When the reaction AsH3(g) → AsH2* + H* (dissociative adsorption) at the two atoms of one dimer (bare Si and bare Si) on otherwise H-covered Si(001)-2×1 (2.36 nm² cell) is calculated with transition-state theory on HSE06-D3(BJ)//r²SCAN+rVV10 with a ωB97M-V cluster correction (remark: r2SCAN+rVV10 missed its lab check on barriers), the log10 k (s⁻¹) for barrier crossing from the adsorbed state, 800 °C is 9.5 and the log10 k (s⁻¹) for barrier crossing from the adsorbed state, 1000 °C is 10.0. When the reaction Si2H6(g) + H* → SiH3* + SiH4(g) (exchange with a surface group; the molecule's Si atom gives one of its own H atoms to the leaving group, and takes the surface's) at a surface Ge atom next to Si on (2×1) phase of H-covered Si(001) (surface cell area 2.36 nm²) is calculated with transition-state theory on rev-vdW-DF2//r²SCAN+rVV10 (remark: not checked against measurements; a higher saddle may lie on the way), the log10 k (s⁻¹) for barrier crossing from the adsorbed state, 800 °C is 5.1. We ran transition-state theory on HSE06-D3(BJ)//r²SCAN+rVV10 on the etch step (*O)2SiF2 + HF(g) + HF(g) → (*O)SiF3 + *OH + HF(g) (HF breaking the Si-O back bond, with a second HF as the proton's relay) on α-quartz SiO2(0001) with 9.7 F per nm² (1.44 nm² cell) (remark: r2SCAN+rVV10 missed its lab check on barriers) and found that its log₁₀ of the surface reaction rate constant k (s⁻¹) from the adsorbed state at 25 °C is -6.3, its log₁₀ of the surface reaction rate constant k (s⁻¹) from the adsorbed state at 250 °C is 0.6 and its log₁₀ of the surface reaction rate constant k (s⁻¹) from the adsorbed state at 600 °C is 4.2.